DFT results

[r²SCAN] crocoite (lead(II) chromate): elastic constant (C11) = 110 GPa, elastic constant (C12) = 20.4 GPa, elastic constant (C13) = 30.8 GPa, elastic constant (C22) = 86.7 GPa, elastic constant (C23) = 34.4 GPa, elastic constant (C33) = 69.5 GPa
[r²SCAN+rVV10] anti-Ruddlesden-Popper Sr₄P₂O: elastic constant (C11) = 126 GPa, elastic constant (C12) = 18.4 GPa, elastic constant (C13) = 27.1 GPa, elastic constant (C33) = 109 GPa, elastic constant (C44) = 32.7 GPa, elastic constant (C66) = 32.3 GPa
[r²SCAN] US₂O₉ (space group P-1, no. 2): elastic constant (C11) = 35.4 GPa, elastic constant (C12) = 19.8 GPa, elastic constant (C13) = 24.6 GPa, elastic constant (C22) = 91.3 GPa, elastic constant (C23) = 20.4 GPa, elastic constant (C33) = 47.0 GPa
[r²SCAN] Fe₂Ho₂Si₂C (space group C2/m, no. 12): elastic constant (C11) = 222 GPa, elastic constant (C12) = 46.4 GPa, elastic constant (C13) = 37.9 GPa, elastic constant (C22) = 244 GPa, elastic constant (C23) = 90.6 GPa, elastic constant (C33) = 199 GPa
[r²SCAN] K6InF12 (space group R-3): elastic constant (C15) = 0.6 GPa
[r²SCAN] BaCaH₂P₂O₈ (space group P2₁/c, no. 14): elastic constant (C46) = -3.9 GPa
[r²SCAN] TlV5S8 (space group Cm): elastic constant (C11) = 115 GPa, elastic constant (C12) = 34.8 GPa, elastic constant (C13) = 39.4 GPa, elastic constant (C22) = 145 GPa, elastic constant (C23) = 41.0 GPa, elastic constant (C33) = 115 GPa
[r²SCAN] Ni3Zn (space group I4/mmm): elastic constant (C11) = 254 GPa, elastic constant (C12) = 154 GPa, elastic constant (C13) = 167 GPa, elastic constant (C33) = 246 GPa, elastic constant (C44) = 124 GPa, elastic constant (C66) = 112 GPa
[r²SCAN] cubic Laves phase Pd₂Eu: elastic constant (C11) = 141 GPa, elastic constant (C12) = 84.2 GPa, elastic constant (C44) = 48.5 GPa
[r²SCAN] NaPTeO₅ (space group P-1, no. 2): elastic constant (C24) = 11.1 GPa, elastic constant (C25) = 6.0 GPa, elastic constant (C26) = -43.5 GPa, elastic constant (C34) = 15.0 GPa, elastic constant (C35) = 23.3 GPa, elastic constant (C36) = 11.3 GPa
[r²SCAN+rVV10] V₂Pd₃S₈ (space group P-3m1, no. 164): elastic constant (C11) = 36.6 GPa, elastic constant (C12) = 15.4 GPa, elastic constant (C13) = 15.6 GPa, elastic constant (C33) = 24.8 GPa, elastic constant (C44) = 12.0 GPa, elastic constant (C14) = 1.1 GPa
[r²SCAN] Fe₃Te₄ (space group R-3, no. 148): elastic constant (C11) = 55.3 GPa, elastic constant (C12) = 26.8 GPa, elastic constant (C13) = 28.4 GPa, elastic constant (C33) = 40.9 GPa, elastic constant (C44) = 12.7 GPa, elastic constant (C14) = 10.7 GPa